First-principles data

Within PBEsol + Boltzmann transport with a constant mean free path, hexagonal Lu5 Ni1 Pb3 (space group P6$_{3}$/mcm, hexagonal) (cell and coordinates from the r²SCAN meta-GGA) (remark: the same calculation in r2SCAN missed its lab check) is found to have a normal Hall coefficient at 295 K (low field along a, negative for n-type conduction) of -6.17 ×10⁻¹⁰ m³/C, an ordinary weak-field Hall coefficient at 295 K with the field along the c axis (negative for electron-like carriers) of -3.23 ×10⁻¹⁰ m³/C and a low-field ordinary Hall constant at 295 K, averaged over field directions (positive if hole-like) of -5.19 ×10⁻¹⁰ m³/C.
An O atom (neighbours Ga at 1.83 Å (which has 4 O), Ga at 1.86 Å (3 O), Zn at 1.93 Å (4 O); 2.71 Å from the defect) at an O vacancy (charge 0; the missing O was bonded to 3 In and 1 Ga; nearest metals Ga at 1.8 Å, In at 2.0 Å, In at 2.4 Å, In at 2.5 Å and Ga at 3.5 Å) in amorphous In-Ga-Zn oxide (In:Ga:Zn = 2:1:2) was studied in LAK with a full core hole on r²SCAN geometries (remark: such values missed their lab check; a learned potential made the glass), where its O K-edge XAS onset shift vs. the same atom in the defect-free structure equals -0.27 eV and its O K-edge absorption centroid shift relative to the same atom without the defect equals -0.09 eV.
The reaction HCl(g) → HCl(surface, split or whole) on HCl-treated ZnO(10$\bar{1}$0) (wurtzite, bare before treatment, 4.5 molecules adsorbed per nm²) (A = 1.34 nm² per surface cell) was studied in (RPA+rSE)@PBEsol//r²SCAN+rVV10 (remark: not checked against measurements), where its mean reaction energy between zero coverage and this coverage equals -2.04 eV.
a stack of orthorhombic Hf0.5Zr0.5O2(100) on amorphous SiO2 (IF1) was studied in hybrid DFT (HSE06) (remark: one small model of the interface; this method missed its lab check), where its valence band offset (VBM of orthorhombic Hf0.5Zr0.5O2 less that of amorphous SiO2) equals 0.56 eV and its conduction band offset (CBM of amorphous SiO2 less that of orthorhombic Hf0.5Zr0.5O2) equals 1.34 eV.
A surface W atom (bonded to 10 W, and to N of the adsorbate; level with the adsorbate-free surface's top heavy atom; one of 4 alike) beside adsorbed atomic N on W(110) (clean surface) (θ = 0.88 nm⁻²) was studied in r²SCAN ΔSCF on r²SCAN+rVV10 geometries (remark: its lab check passed, but had no case like this), where its binding energy of the W 4f7/2 photoemission line (zero at the Fermi level, calibrated using one measured line) equals 31.41 eV, its W 4f7/2 core-level shift with respect to the substrate line equals 0.02 eV, its W 4f7/2 XPS shift due to initial-state effects, measured from the substrate's own peak equals 0.08 eV and its relaxation contribution to the W 4f7/2 chemical shift with respect to the substrate peak equals -0.06 eV.
Within rev-vdW-DF2, an adsorbed N atom on NiSi(111) with mixed Ni–Si termination (axes b < a < c, 1.3 N atoms/nm², most stable site) is found to have a maximum relaxation distance of any host atom of 0.35 angstrom and an elastic strain energy stored in the host lattice of 0.39 eV.
An O atom (bonded to 1 In and 3 Zn at 2.01 to 2.12 Å) in amorphous phase of In-Ga-Zn-O with 1:3:2 cation stoichiometry (quenched structure 4, no defects) was studied in DFT (r2SCAN) (remark: such values missed their lab check; a learned potential made the glass), where its ¹⁷O NMR quadrupolar coupling parameter C_Q equals -3.15 MHz and its quadrupolar asymmetry parameter η$_{Q}$ equals 0.38.
Within optB88-vdW//rev-vdW-DF2, CH3CH2CH3 adsorbed on Al-terminated γ-TiAl(110) (remark: the same calculation in rev-vdW-DF2 missed its lab check on binding energies) is found to have a Gibbs adsorption energy within the harmonic approximation at 200 °C and 10 Pa of 0.74 eV, a Gibbs adsorption energy within the harmonic approximation at 300 °C and 10 Pa of 0.95 eV and a Gibbs adsorption energy within the harmonic approximation at 400 °C and 10 Pa of 1.16 eV.
an isolated neutral F–Os atom pair (lowest state found, E(AB) − E(A) − E(B)) was studied in scalar-relativistic ωB97M-V (remark: not checked against measurements), where its interaction energy ΔE$_{int}$ at 0.5 Å equals 1002.2 eV, its interaction energy ΔE$_{int}$ at 0.6 Å equals 540.8 eV and its interaction energy ΔE$_{int}$ at 0.7 Å equals 298.0 eV.
the gas-phase reaction Al(EtCp)(CH3)2 → Al(CH3)2 + EtCp was studied in ωB97M-V//PBE0-D3(BJ) in PySCF (remark: not checked against measurements), where its 298 K enthalpy of reaction equals 340.0 kJ mol⁻¹.
Within DD-PBE0 on HSE06 geometries, a V$_{\mathrm{Hf}}$ center in monoclinic HfO$_{2}$ (charge +1, spin 1/2, about C1 symmetry, nucleus: Hf with 7 O at 2.04 to 2.22 Å, 2.22 Å from the atom with the most spin) (remark: a lower, rearranged state exists; the state is in doubt) is found to have a Voronoi spin population of the atom of -0.006 electrons.
The reaction N-H* + MoO2(acac)2 → N-MoO(OH)(acac)2* (MoO2(acac)2 = bis(acetylacetonato)dioxomolybdenum) on amorphous Si3N4 with 4.3 NH2 and 4.3 NH per nm² (2.33 nm² cell) was studied in r²SCAN+rVV10 (remark: one patch of a glass that a learned potential made; the slab has a lower form), where its H–O separation at the saddle point for the bond that forms equals 1.17 angstrom, its Mo–N separation at the saddle point for the bond that forms equals 1.99 angstrom, its d$_{TS}$(N–H) of the bond cleaved in the reaction equals 1.33 angstrom and its lower bound on the imaginary frequency of the transition state equals 603 cm⁻¹.